Calculated properties

Task: estimate the HSE06+D3(BJ) result for a neutral vacant selenium site (VSe) (4-fold site) in InGaSe3 (C2/m) (30-atom simulation cell, with respect to the elemental phases) (remark: doubtful: it includes the strain energy of another functional's geometry).
Answer: E_f 2.36 eV

Task: estimate the PBEsol result for neutral tin on the gold site (SnAu) (4-fold site) in Ba2Au3Zn4Sn (C222) (30-atom simulation cell, with respect to the elemental phases).
Answer: E_f 0.06 eV

Task: estimate the PET-OMAD-S (machine-learned potential) result for the neutral copper self-interstitial (Cu_{i}) in Sr2Au3CuGa4 (C222) (30-atom simulation cell, with respect to the elemental phases) (remark: doubtful).
Answer: E_f 1.08 eV

Task: estimate the MS-B86bl result for a neutral vacant rhodium site (VRh) in Rh6In3B2Sn2 (P-62m) (26-atom simulation cell, with respect to the elemental phases) (remark: doubtful: it includes the strain energy of another functional's geometry).
Answer: E_f 1.91 eV

Q: What does r2SCAN give for the neutral strontium self-interstitial (Sr_{i}) in SrAu3Ge (C2/m) (30-atom simulation cell, with respect to the elemental phases)?
A: The E_f is 0.48 eV.

Task: estimate the PET-OMat-S (machine-learned potential) result for a neutral vacant cobalt site (VCo) (6-fold site) in NbCo5 (F-43m) (Nb-rich case, periodic cell with 24 atoms).
Answer: E_f 1.13 eV

Q: What does r2SCAN give for a neutral Ag vacancy in AgInTe2 (P-4m2) (32-atom cell, from the pure elements)?
A: The E_f is 0.58 eV.

Task: estimate the SevenNet-l3i5 (machine-learned potential) result for a neutral vacant zinc site (VZn) (site 2 of 3) in MgLa2Cu3Zn4 (P-4m2) (40-atom simulation cell, with respect to the elemental phases).
Answer: E_f 1.21 eV

Task: estimate the SevenNet-0 (machine-learned potential) result for a neutral vacant strontium site (VSr) (site 2 of 2) in SrCu (Pnma) (Sr-rich case, periodic cell with 32 atoms).
Answer: E_f 1.46 eV

Task: estimate the PBEsol result for the neutral yttrium self-interstitial (Y_{i}) in YMn2Ga2C (P4/mmm) (24-atom simulation cell, with respect to the elemental phases).
Answer: E_f 7.03 eV

Task: estimate the r2SCAN result for a neutral Au vacancy (site 4 of 5) in Au12Cu3Zn (P4/mmm) (32-atom cell, from the pure elements).
Answer: E_f 0.66 eV

Task: estimate the r2SCAN result for a neutral P-on-Zr antisite (site 3 of 3) in Zr5P2Se4 (C2/m) (33-atom cell, from the pure elements) (remark: doubtful: it includes the strain energy of another functional's geometry).
Answer: E_f 4.14 eV

Q: What does BLYP give for a neutral vacant nitrogen site (VN) in Zr8ZnN4 (P-1) (26-atom simulation cell, with respect to the elemental phases) (remark: doubtful: it includes the strain energy of another functional's geometry)?
A: The E_f is 4.04 eV.

Q: What does PBEsol give for neutral platinum on the rhodium site (PtRh) in RhPt5In2 (Pbam) (32-atom simulation cell, with respect to the elemental phases)?
A: The E_f is -0.28 eV.

Q: What does LDA give for a neutral Ti vacancy (next to 6 Al and 6 Ti) in Ti2Al (P-62m) (36-atom cell, Al-rich) (remark: doubtful: it includes the strain energy of another functional's geometry)?
A: The E_f is 2.52 eV.

Task: estimate the HSE06 result for a neutral vacant strontium site (VSr) in Sr2MgIr4Sb3 (P-4m2) (30-atom simulation cell, with respect to the elemental phases) (remark: doubtful: it includes the strain energy of another functional's geometry).
Answer: E_f 3.36 eV

Task: estimate the TM result for a neutral vacant titanium site (VTi) (site 1 of 4) in Ti8Al3 (C2/m) (Al-rich case, periodic cell with 33 atoms) (remark: doubtful: it includes the strain energy of another functional's geometry).
Answer: E_f 2.10 eV

Q: What does HSE06+D3(BJ) give for a neutral vacant titanium site (VTi) in ordered TiCl1.5Br1.5 (P-62m) (24-atom simulation cell, with respect to the elemental phases) (remark: doubtful: it includes the strain energy of another functional's geometry)?
A: The E_f is 3.54 eV.

Q: What does GAM give for a neutral carbon interstitial (C_{i}) in HfTa2Nb3N6 (P-6m2) (48-atom simulation cell, with respect to the elemental phases) (remark: doubtful: it includes the strain energy of another functional's geometry)?
A: The E_f is 5.32 eV.

Task: estimate the HSE06 result for neutral lanthanum on the thallium site (LaTl) (site 1 of 2) in LaScTl2Se4 (P2/m) (32-atom simulation cell, with respect to the elemental phases) (remark: doubtful: it includes the strain energy of another functional's geometry).
Answer: E_f -0.86 eV

Q: What does r2SCAN give for a neutral vacant magnesium site (VMg) (next to 12 Mg) in CaMg14Hf (P-6m2) (32-atom simulation cell, with respect to the elemental phases)?
A: The E_f is 0.91 eV.

Q: What does PET-OMat-S (machine-learned potential) give for a neutral C interstitial in Y4SiPTe2 (P2/m) (32-atom cell, from the pure elements)?
A: The E_f is 1.71 eV.

Task: estimate the WC result for a neutral Al vacancy (site 2 of 5) in GaAl5P2As4 (P3m1) (48-atom cell, from the pure elements) (remark: doubtful: it includes the strain energy of another functional's geometry).
Answer: E_f 3.87 eV

Task: estimate the r2SCAN result for a neutral vacant phosphorus site (VP) in KH3Cu2P2O8F2 (C2/m) (36-atom simulation cell, with respect to the elemental phases).
Answer: E_f 11.00 eV